Q: What does RPBE ΔSCF on r2SCAN+rVV10 geometries give for a surface Mo atom (bonded to 10 Mo, and to C and Pt of the adsorbate; 0.1 Å above the adsorbate-free surface's top heavy atom; one of 2 alike) beside the adsorbed product of the step Pt(MeCp)Me3 → Pt(MeCp)Me2* + Me* on uncovered (110) face of molybdenum (surface concentration Γ = 0.89 nm⁻²) (remark: its lab check passed, but had no case like this; the product may have lower forms)?
A: The EB(Mo 3d5/2) (EF = 0, calibrated to one experimental line) is 227.87 eV and the molybdenum 3d5/2 core-electron binding energy shift (ΔCEBE) from the same level in the substrate is -0.03 eV.